Simulation summary

1. RbTl₃Cr₂V₂Cl₁₂ in Pm, (1 1 0) slab: DFT (r2SCAN) (remark: may be polar) surface energy 0.17 J/m²
2. AgBi₂SbO₄(TeO₃)₂ in P1̄, (1 1̄ 0) slab: DFT (r2SCAN) surface energy 0.40 J/m²
3. NaPaPd₆ intermetallic in P4/mmm, (1 0 0) slab: DFT (r2SCAN) surface energy 1.23 J/m²
4. Cd₄(BH₄)I₇ in P3m1, (011̄2) slab: r²SCAN+rVV10 surface energy 0.18 J/m²
5. KNa5(C2O4)3 in P-1, (001) surface: r²SCAN+rVV10 surface energy 0.39 J/m²
6. cadmium beryllium telluride (CdBeTe₂) in Pna2₁, (1 1 0) slab: r²SCAN+rVV10 surface energy 0.42 J/m²
7. beryllium cadmium tin phosphide (BeCdSn₂P₄) in I4̄, (1 0 1) slab: DFT (r2SCAN) (remark: may be polar) surface energy 0.90 J/m²
8. LiAlSiTe₄ in I4̄, (1 0 0) slab: r²SCAN+rVV10 surface energy 0.50 J/m²
9. lutetium orthoaluminate in Ia3̄, (1 0 0) slab: DFT (r2SCAN) (remark: may be polar) surface energy 2.28 J/m²
10. tantalum molybdenum nitride (Ta₃Mo₈N₁₈) in Amm2, (1 0 1) slab: DFT (r2SCAN) surface energy 2.33 J/m²
11. strontium titanium nitride (SrTi₂N₃) in Immm, (0 1 1) slab: DFT-PBEsol surface energy 1.37 J/m²
12. Th₃Au₄Sn₄ intermetallic in I4̄2m, (0 0 1) slab: DFT (r2SCAN) (remark: may be polar) surface energy 0.94 J/m²
13. titanium ruthenium platinum nitride (Ti₇Ru₃Pt₆N₃) in Pm3̄m, (2 1 0) slab: DFT (r2SCAN) surface energy 2.63 J/m²
14. vanadium boride (V₅B₆) in Pmma, (1 1 0) slab: DFT (r2SCAN) surface energy 3.34 J/m²
15. potassium lanthanum indium telluride (K₂La₅In₂Te₆) in P3̄m1, (101̄5) slab: r²SCAN+rVV10 surface energy 0.55 J/m²
16. Y₂RuIr₃ intermetallic in R3̄m, (112̄3) slab: DFT (r2SCAN) surface energy 2.09 J/m²
17. NaAg2Mg2Ga3S8 in P-4, (101) surface: DFT (r2SCAN) surface energy 0.59 J/m²
18. Cr(HF₂)₃ in R3̄, (011̄2) slab: r²SCAN+U+rVV10 surface energy 0.47 J/m²
19. Pr10Ge6O27 in P1, (-111) surface: DFT (r2SCAN) surface energy 1.24 J/m²
20. magnesium orthophosphate in P2₁/c, (0 1 0) slab: DFT (r2SCAN) surface energy 0.92 J/m²
21. magnesium hafnium sulfide (MgHfS₂) in P6₃/mmc, (101̄2) slab: DFT (r2SCAN) surface energy 1.23 J/m²
22. ScMo₃ intermetallic in Fm3̄m, (2 1 0) slab: DFT (r2SCAN) surface energy 2.20 J/m²
23. ZnGeTe₂ in P3m1, (112̄0) slab: r²SCAN+rVV10 surface energy 0.44 J/m²
24. Li₁₆Zn₈Al₁₆Se₃₇S₂ in P1, (1 0 0) slab: DFT (r2SCAN) surface energy 0.56 J/m²
25. BaPdSe2 in Cmcm, (110) surface: DFT (r2SCAN) surface energy 0.35 J/m²
26. Ca17CuMo5ReO36 in P1, (10-2) surface: DFT (r2SCAN) (remark: perhaps lowered by a distortion) surface energy 0.97 J/m²
27. copper iridium telluride (CuIrTe₄) in P2/m, (1 0 1) slab: r²SCAN+rVV10 surface energy 0.47 J/m²
28. Na2O2 in Cmce, (101) surface: DFT (r2SCAN) surface energy 0.60 J/m²
29. osmium monosilicide in Pm3̄m, (1 0 0) slab: DFT (r2SCAN) surface energy 2.01 J/m²
30. Zr4SiCN4 in R3m, (01-15) surface: DFT (r2SCAN) surface energy 2.12 J/m²
31. La₄Ru intermetallic in I4₁/amd, (1 0 1) slab: DFT (r2SCAN) surface energy 0.65 J/m²
32. Zn₅O₂(PO₄)₂ in I4̄2d, (1 0 5) slab: r²SCAN+rVV10 (remark: may be polar) surface energy 1.06 J/m²